1. gaseous S(OH), name: hydroxosulfur: G0W0@ωB97X-D3(BJ)//ωB97X-D3(BJ) (remark: not checked against measurements) binding energy of occupied level 1 counted down from the HOMO, degenerate levels counted once 9.6 eV, binding energy of occupied level 2 counted down from the HOMO, degenerate levels counted once 10.0 eV, binding energy of occupied level 3 counted down from the HOMO, degenerate levels counted once 10.4 eV, binding energy of occupied level 4 counted down from the HOMO, degenerate levels counted once 13.9 eV, binding energy of occupied level 5 counted down from the HOMO, degenerate levels counted once 14.8 eV, binding energy of occupied level 6 counted down from the HOMO, degenerate levels counted once 15.2 eV
2. gaseous AlFBr2, name: dibromofluoroaluminium: G0W0@ωB97X-D3(BJ)//ωB97X-D3(BJ) binding energy of occupied level 1 counted down from the HOMO, degenerate levels counted once 11.3 eV
3. gaseous AlF3(OMe2), name: (dimethyl ether)trifluoroaluminium: G0W0@ωB97X-D3(BJ)//ωB97X-D3(BJ) binding energy of occupied level 1 counted down from the HOMO, degenerate levels counted once 12.9 eV
4. gaseous SbBr2(NH2), name: amidodibromoantimony: G0W0@ωB97X-D3(BJ)//ωB97X-D3(BJ) binding energy of occupied level 1 counted down from the HOMO, degenerate levels counted once 9.9 eV
5. gaseous Mo(NtBu)F, name: (tert-butylimido)fluoromolybdenum: G0W0@ωB97X-D3(BJ)//ωB97X-D3(BJ) (remark: not checked against measurements) binding energy of occupied level 1 counted down from the HOMO, degenerate levels counted once 8.1 eV, binding energy of occupied level 2 counted down from the HOMO, degenerate levels counted once 9.1 eV, binding energy of occupied level 3 counted down from the HOMO, degenerate levels counted once 10.2 eV, binding energy of occupied level 4 counted down from the HOMO, degenerate levels counted once 10.4 eV, binding energy of occupied level 5 counted down from the HOMO, degenerate levels counted once 12.3 eV, binding energy of occupied level 6 counted down from the HOMO, degenerate levels counted once 12.5 eV
6. gaseous GeH2(OH)2, name: dihydroxygermane: G0W0@ωB97X-D3(BJ)//ωB97X-D3(BJ) binding energy of occupied level 1 counted down from the HOMO, degenerate levels counted once 11.7 eV, binding energy of occupied level 2 counted down from the HOMO, degenerate levels counted once 12.0 eV, binding energy of occupied level 3 counted down from the HOMO, degenerate levels counted once 12.2 eV, binding energy of occupied level 4 counted down from the HOMO, degenerate levels counted once 13.7 eV, binding energy of occupied level 5 counted down from the HOMO, degenerate levels counted once 13.9 eV, binding energy of occupied level 6 counted down from the HOMO, degenerate levels counted once 15.4 eV
7. gaseous Fe(NO), name: nitrosyliron: G0W0@ωB97X-D3(BJ)//ωB97X-D3(BJ) (remark: not checked against measurements; a ground state's spin is unsure; spin-contaminated) binding energy of occupied level 1 counted down from the HOMO, degenerate levels counted once 7.4 eV, binding energy of occupied level 2 counted down from the HOMO, degenerate levels counted once 8.9 eV, binding energy of occupied level 3 counted down from the HOMO, degenerate levels counted once 9.1 eV, binding energy of occupied level 4 counted down from the HOMO, degenerate levels counted once 11.6 eV, binding energy of occupied level 5 counted down from the HOMO, degenerate levels counted once 12.2 eV, binding energy of occupied level 6 counted down from the HOMO, degenerate levels counted once 12.6 eV
8. gaseous CH3CF3, name: 1,1,1-trifluoroethane: G0W0@ωB97X-D3(BJ)//ωB97X-D3(BJ) binding energy of occupied level 1 counted down from the HOMO, degenerate levels counted once 14.1 eV, binding energy of occupied level 2 counted down from the HOMO, degenerate levels counted once 15.1 eV, binding energy of occupied level 3 counted down from the HOMO, degenerate levels counted once 15.2 eV, binding energy of occupied level 4 counted down from the HOMO, degenerate levels counted once 16.1 eV, binding energy of occupied level 5 counted down from the HOMO, degenerate levels counted once 16.9 eV, binding energy of occupied level 6 counted down from the HOMO, degenerate levels counted once 19.0 eV
9. gaseous AsFBr, name: bromofluoroarsenic: G0W0@ωB97X-D3(BJ)//ωB97X-D3(BJ) (remark: not checked against measurements) binding energy of occupied level 1 counted down from the HOMO, degenerate levels counted once 8.9 eV, binding energy of occupied level 2 counted down from the HOMO, degenerate levels counted once 11.3 eV, binding energy of occupied level 3 counted down from the HOMO, degenerate levels counted once 11.4 eV, binding energy of occupied level 4 counted down from the HOMO, degenerate levels counted once 11.8 eV, binding energy of occupied level 5 counted down from the HOMO, degenerate levels counted once 12.0 eV, binding energy of occupied level 6 counted down from the HOMO, degenerate levels counted once 12.1 eV
10. gaseous TeH(SH), name: hydrido(sulfanyl)tellurium: G0W0@ωB97X-D3(BJ)//ωB97X-D3(BJ) binding energy of occupied level 1 counted down from the HOMO, degenerate levels counted once 8.7 eV
11. gaseous YH(NHMe)2, name: hydridobis(methylamido)yttrium: G0W0@ωB97X-D3(BJ)//ωB97X-D3(BJ) (remark: not checked against measurements) binding energy of occupied level 1 counted down from the HOMO, degenerate levels counted once 8.5 eV, binding energy of occupied level 2 counted down from the HOMO, degenerate levels counted once 8.7 eV, binding energy of occupied level 3 counted down from the HOMO, degenerate levels counted once 8.9 eV, binding energy of occupied level 4 counted down from the HOMO, degenerate levels counted once 11.1 eV, binding energy of occupied level 5 counted down from the HOMO, degenerate levels counted once 13.8 eV, binding energy of occupied level 6 counted down from the HOMO, degenerate levels counted once 14.6 eV
12. gaseous TeO2(OH), name: hydroxodioxotellurium: G0W0@ωB97X-D3(BJ)//ωB97X-D3(BJ) (remark: not checked against measurements) binding energy of occupied level 1 counted down from the HOMO, degenerate levels counted once 10.8 eV, binding energy of occupied level 2 counted down from the HOMO, degenerate levels counted once 11.2 eV, binding energy of occupied level 3 counted down from the HOMO, degenerate levels counted once 12.4 eV, binding energy of occupied level 4 counted down from the HOMO, degenerate levels counted once 12.4 eV, binding energy of occupied level 5 counted down from the HOMO, degenerate levels counted once 12.6 eV, binding energy of occupied level 6 counted down from the HOMO, degenerate levels counted once 12.9 eV
13. gaseous Zn(OSiH3), name: (siloxo)zinc: G0W0@ωB97X-D3(BJ)//ωB97X-D3(BJ) (remark: not checked against measurements) binding energy of occupied level 1 counted down from the HOMO, degenerate levels counted once 9.0 eV, binding energy of occupied level 2 counted down from the HOMO, degenerate levels counted once 10.8 eV, binding energy of occupied level 3 counted down from the HOMO, degenerate levels counted once 11.0 eV, binding energy of occupied level 4 counted down from the HOMO, degenerate levels counted once 12.9 eV, binding energy of occupied level 5 counted down from the HOMO, degenerate levels counted once 12.9 eV, binding energy of occupied level 6 counted down from the HOMO, degenerate levels counted once 13.6 eV
14. gaseous GeH3I, name: iodogermane: G0W0@ωB97X-D3(BJ)//ωB97X-D3(BJ) binding energy of occupied level 1 counted down from the HOMO, degenerate levels counted once 9.9 eV, binding energy of occupied level 2 counted down from the HOMO, degenerate levels counted once 11.7 eV, binding energy of occupied level 3 counted down from the HOMO, degenerate levels counted once 13.1 eV, binding energy of occupied level 4 counted down from the HOMO, degenerate levels counted once 18.6 eV
15. gaseous AsH2(CF3), name: (trifluoromethyl)arsine: G0W0@ωB97X-D3(BJ)//ωB97X-D3(BJ) binding energy of occupied level 1 counted down from the HOMO, degenerate levels counted once 11.0 eV, binding energy of occupied level 2 counted down from the HOMO, degenerate levels counted once 12.8 eV, binding energy of occupied level 3 counted down from the HOMO, degenerate levels counted once 13.7 eV, binding energy of occupied level 4 counted down from the HOMO, degenerate levels counted once 15.2 eV, binding energy of occupied level 5 counted down from the HOMO, degenerate levels counted once 15.9 eV, binding energy of occupied level 6 counted down from the HOMO, degenerate levels counted once 16.9 eV
16. gaseous BMe2(OCH2CF3), name: dimethyl(2,2,2-trifluoroethoxy)borane: G0W0@ωB97X-D3(BJ)//ωB97X-D3(BJ) binding energy of occupied level 1 counted down from the HOMO, degenerate levels counted once 11.2 eV, binding energy of occupied level 2 counted down from the HOMO, degenerate levels counted once 12.1 eV, binding energy of occupied level 3 counted down from the HOMO, degenerate levels counted once 12.9 eV, binding energy of occupied level 4 counted down from the HOMO, degenerate levels counted once 13.5 eV, binding energy of occupied level 5 counted down from the HOMO, degenerate levels counted once 13.9 eV, binding energy of occupied level 6 counted down from the HOMO, degenerate levels counted once 14.0 eV
17. gaseous Mo(C2H4)(CO), name: carbonyl(ethylene)molybdenum: G0W0@ωB97X-D3(BJ)//ωB97X-D3(BJ) (remark: not checked against measurements; a ground state's spin is unsure) binding energy of occupied level 1 counted down from the HOMO, degenerate levels counted once 7.0 eV, binding energy of occupied level 2 counted down from the HOMO, degenerate levels counted once 7.1 eV, binding energy of occupied level 3 counted down from the HOMO, degenerate levels counted once 7.7 eV, binding energy of occupied level 4 counted down from the HOMO, degenerate levels counted once 7.9 eV, binding energy of occupied level 5 counted down from the HOMO, degenerate levels counted once 10.1 eV, binding energy of occupied level 6 counted down from the HOMO, degenerate levels counted once 12.6 eV
18. gaseous SiMe2(OtBu), name: (tert-butoxo)dimethylsilicon: G0W0@ωB97X-D3(BJ)//ωB97X-D3(BJ) (remark: not checked against measurements) binding energy of occupied level 1 counted down from the HOMO, degenerate levels counted once 7.4 eV, binding energy of occupied level 2 counted down from the HOMO, degenerate levels counted once 10.0 eV, binding energy of occupied level 3 counted down from the HOMO, degenerate levels counted once 10.2 eV, binding energy of occupied level 4 counted down from the HOMO, degenerate levels counted once 10.8 eV, binding energy of occupied level 5 counted down from the HOMO, degenerate levels counted once 11.1 eV, binding energy of occupied level 6 counted down from the HOMO, degenerate levels counted once 11.4 eV
19. gaseous WCl(NH2), name: amidochlorotungsten: G0W0@ωB97X-D3(BJ)//ωB97X-D3(BJ) (remark: not checked against measurements; a ground state's spin is unsure) binding energy of occupied level 1 counted down from the HOMO, degenerate levels counted once 7.7 eV, binding energy of occupied level 2 counted down from the HOMO, degenerate levels counted once 8.5 eV, binding energy of occupied level 3 counted down from the HOMO, degenerate levels counted once 8.6 eV, binding energy of occupied level 4 counted down from the HOMO, degenerate levels counted once 8.7 eV, binding energy of occupied level 5 counted down from the HOMO, degenerate levels counted once 10.7 eV, binding energy of occupied level 6 counted down from the HOMO, degenerate levels counted once 11.4 eV
20. gaseous CH2FBr, name: bromofluoromethane: G0W0@ωB97X-D3(BJ)//ωB97X-D3(BJ) binding energy of occupied level 1 counted down from the HOMO, degenerate levels counted once 11.0 eV, binding energy of occupied level 2 counted down from the HOMO, degenerate levels counted once 11.2 eV, binding energy of occupied level 3 counted down from the HOMO, degenerate levels counted once 13.1 eV, binding energy of occupied level 4 counted down from the HOMO, degenerate levels counted once 14.3 eV, binding energy of occupied level 5 counted down from the HOMO, degenerate levels counted once 16.9 eV, binding energy of occupied level 6 counted down from the HOMO, degenerate levels counted once 18.2 eV
21. gaseous InMe2(SiCl3), name: dimethyl(trichlorosilyl)indium: G0W0@ωB97X-D3(BJ)//ωB97X-D3(BJ) binding energy of occupied level 1 counted down from the HOMO, degenerate levels counted once 9.3 eV
22. gaseous Y(OMe)3, name: trimethoxoyttrium: G0W0@ωB97X-D3(BJ)//ωB97X-D3(BJ) (remark: not checked against measurements) binding energy of occupied level 1 counted down from the HOMO, degenerate levels counted once 9.7 eV, binding energy of occupied level 2 counted down from the HOMO, degenerate levels counted once 10.1 eV, binding energy of occupied level 3 counted down from the HOMO, degenerate levels counted once 14.1 eV, binding energy of occupied level 4 counted down from the HOMO, degenerate levels counted once 14.7 eV, binding energy of occupied level 5 counted down from the HOMO, degenerate levels counted once 14.9 eV, binding energy of occupied level 6 counted down from the HOMO, degenerate levels counted once 21.2 eV
23. gaseous Rh(MeCp)(C4H6), name: (butadiene)(methylcyclopentadienyl)rhodium: G0W0@ωB97X-D3(BJ)//ωB97X-D3(BJ) (remark: not checked against measurements) binding energy of occupied level 1 counted down from the HOMO, degenerate levels counted once 7.2 eV, binding energy of occupied level 2 counted down from the HOMO, degenerate levels counted once 8.1 eV, binding energy of occupied level 3 counted down from the HOMO, degenerate levels counted once 8.2 eV, binding energy of occupied level 4 counted down from the HOMO, degenerate levels counted once 8.7 eV, binding energy of occupied level 5 counted down from the HOMO, degenerate levels counted once 10.0 eV, binding energy of occupied level 6 counted down from the HOMO, degenerate levels counted once 10.3 eV
24. gaseous Pd(OH)2, name: dihydroxopalladium: G0W0@ωB97X-D3(BJ)//ωB97X-D3(BJ) (remark: not checked against measurements) binding energy of occupied level 1 counted down from the HOMO, degenerate levels counted once 10.0 eV, binding energy of occupied level 2 counted down from the HOMO, degenerate levels counted once 10.2 eV, binding energy of occupied level 3 counted down from the HOMO, degenerate levels counted once 10.4 eV, binding energy of occupied level 4 counted down from the HOMO, degenerate levels counted once 10.6 eV, binding energy of occupied level 5 counted down from the HOMO, degenerate levels counted once 11.2 eV, binding energy of occupied level 6 counted down from the HOMO, degenerate levels counted once 11.2 eV